First-principles data

monoclinic InGa₃PNAs₂ (Pm), 2 + 2 superlattice
functional: PBEsol
formation enthalpy: -0.2 eV atom⁻¹

MgSnSi2O6, sheet, two layers, parallel, Sn over Mg
functional: MS1
remark: doubtful
ionization energy: 2.3 eV